Li2CoSiO4 [Pna21] / r²SCAN+U / Li phonon band center: 421 cm⁻¹ / Co phonon band center: 210 cm⁻¹ / Si phonon band center: 580 cm⁻¹ / O phonon band center: 493 cm⁻¹
SrSiO3 [P-1] / r2SCAN / Sr phonon band center: 137 cm⁻¹ / Si phonon band center: 585 cm⁻¹ / O phonon band center: 486 cm⁻¹
RbZn₄As₂P [P4/mmm, tetragonal] / r2SCAN / Rb phonon band center: 65 cm⁻¹ / Zn phonon band center: 123 cm⁻¹ / As phonon band center: 152 cm⁻¹ / P phonon band center: 203 cm⁻¹
Rb₂CaCd₂O₄ [C2/m, monoclinic] / r2SCAN / Rb phonon band center: 91 cm⁻¹ / Ca phonon band center: 202 cm⁻¹ / Cd phonon band center: 129 cm⁻¹ / O phonon band center: 333 cm⁻¹
Gd2W2O7 [I41/a] / r²SCAN+U / Gd phonon band center: 123 cm⁻¹ / W phonon band center: 177 cm⁻¹ / O phonon band center: 427 cm⁻¹
TmCrTeO₆ [P-31c, trigonal] / r²SCAN+U / Tm phonon band center: 126 cm⁻¹ / Cr phonon band center: 334 cm⁻¹ / Te phonon band center: 264 cm⁻¹ / O phonon band center: 477 cm⁻¹
Ba₇Bi(BO₃)₆ [R-3, rhombohedral] / r2SCAN / Ba phonon band center: 96 cm⁻¹ / Bi phonon band center: 116 cm⁻¹ / B phonon band center: 870 cm⁻¹ / O phonon band center: 424 cm⁻¹
β-Na₂S₂ / r2SCAN / Na phonon band center: 160 cm⁻¹ / S phonon band center: 196 cm⁻¹
Chevrel-phase Mo₃Se₄ / r2SCAN / Mo phonon band center: 187 cm⁻¹ / Se phonon band center: 155 cm⁻¹
FeOCl-type ZrNBr / r²SCAN+rVV10 / Zr phonon band center: 213 cm⁻¹ / N phonon band center: 538 cm⁻¹ / Br phonon band center: 110 cm⁻¹
K₃PuO₄(OH)₂·2H₂O [P2₁/c, monoclinic] / r2SCAN / K phonon band center: 126 cm⁻¹ / Pu phonon band center: 159 cm⁻¹ / O phonon band center: 370 cm⁻¹ / H phonon band center: 1681 cm⁻¹
Y₂Mo₂O₇ [I4₁/a, tetragonal] / r²SCAN+U / Y phonon band center: 159 cm⁻¹ / Mo phonon band center: 242 cm⁻¹ / O phonon band center: 423 cm⁻¹
MoO₂ [Fm-3m, cubic] / r²SCAN+U / Mo phonon band center: 248 cm⁻¹ / O phonon band center: 512 cm⁻¹
scheelite-type NH₄TcO₄ / r²SCAN+rVV10 / N phonon band center: 639 cm⁻¹ / H phonon band center: 1724 cm⁻¹ / Tc phonon band center: 288 cm⁻¹ / O phonon band center: 431 cm⁻¹
NaHF2 [R-3m] / r2SCAN / Na phonon band center: 201 cm⁻¹ / H phonon band center: 1298 cm⁻¹ / F phonon band center: 265 cm⁻¹
CuAsTeO₆ [P-31c, trigonal] / r2SCAN / first moment of the normalized phonon density of states: 371 cm⁻¹ / Debye temperature from the mean phonon frequency: 711 K / largest frequency gap in the phonon band structure: 22 cm⁻¹ / zero-point vibrational energy: 68.9 meV atom⁻¹ / specific heat at constant volume at 298 K: 0.463 J/(g K)
ZrFe₆Ge₆ [P6/mmm, hexagonal] / r2SCAN / Zr phonon band center: 164 cm⁻¹ / Fe phonon band center: 219 cm⁻¹ / Ge phonon band center: 170 cm⁻¹
wurtzite-derived Zn₃MoN₄ / r2SCAN / Zn phonon band center: 173 cm⁻¹ / Mo phonon band center: 279 cm⁻¹ / N phonon band center: 536 cm⁻¹
Ca₃Cu₂Zn₂P₄ [P-3m1, trigonal] / r2SCAN / first moment of the normalized phonon density of states: 197 cm⁻¹ / Debye temperature from the mean phonon frequency: 378 K / largest frequency gap in the phonon band structure: 0 cm⁻¹ / zero-point vibrational energy: 36.6 meV atom⁻¹ / specific heat at constant volume at 298 K: 0.502 J/(g K)
Sc₃FeC₄ [Immm, orthorhombic] / r2SCAN / Sc phonon band center: 265 cm⁻¹ / Fe phonon band center: 242 cm⁻¹ / C phonon band center: 564 cm⁻¹
Cd3O2S [Cc] / r2SCAN / Cd phonon band center: 111 cm⁻¹ / O phonon band center: 387 cm⁻¹ / S phonon band center: 248 cm⁻¹
NiTi₄S₈ [C2/m, monoclinic] / r2SCAN / Ni phonon band center: 135 cm⁻¹ / Ti phonon band center: 201 cm⁻¹ / S phonon band center: 266 cm⁻¹
Ba₂AgSbO₆ [I4/m, tetragonal] / r2SCAN / Ag phonon band center: 193 cm⁻¹ / Ba phonon band center: 102 cm⁻¹ / Sb phonon band center: 222 cm⁻¹ / O phonon band center: 364 cm⁻¹
In2PaBr6 [P21/c] / r²SCAN+rVV10 / In phonon band center: 45 cm⁻¹ / Pa phonon band center: 100 cm⁻¹ / Br phonon band center: 89 cm⁻¹
AgIrS₂ [P2₁/m, monoclinic] / r2SCAN / Ag phonon band center: 85 cm⁻¹ / Ir phonon band center: 161 cm⁻¹ / S phonon band center: 335 cm⁻¹
Si₅O(PO₄)₆ [R-3, rhombohedral] / r2SCAN / Si phonon band center: 548 cm⁻¹ / P phonon band center: 674 cm⁻¹ / O phonon band center: 573 cm⁻¹
Zr₂Pt₂AlSb [I-42d, tetragonal] / r2SCAN / Zr phonon band center: 188 cm⁻¹ / Pt phonon band center: 118 cm⁻¹ / Al phonon band center: 269 cm⁻¹ / Sb phonon band center: 145 cm⁻¹
luberoite (Pt₅Se₄) / r2SCAN / Pt phonon band center: 129 cm⁻¹ / Se phonon band center: 195 cm⁻¹
ScIn(AsO₄)₂ [I-4m2, tetragonal] / r2SCAN / Sc phonon band center: 264 cm⁻¹ / In phonon band center: 164 cm⁻¹ / As phonon band center: 337 cm⁻¹ / O phonon band center: 465 cm⁻¹
GdRe₄Si₂ [Pnnm, orthorhombic] / r2SCAN / Gd phonon band center: 118 cm⁻¹ / Re phonon band center: 155 cm⁻¹ / Si phonon band center: 366 cm⁻¹
Ag₂Sc₂ZrS₆ [P-31m, trigonal] / r2SCAN / Ag phonon band center: 57 cm⁻¹ / Sc phonon band center: 211 cm⁻¹ / Zr phonon band center: 151 cm⁻¹ / S phonon band center: 237 cm⁻¹
MgPd₂PtO₆ [Cmmm, orthorhombic] / r2SCAN / Mg phonon band center: 233 cm⁻¹ / Pd phonon band center: 258 cm⁻¹ / Pt phonon band center: 167 cm⁻¹ / O phonon band center: 504 cm⁻¹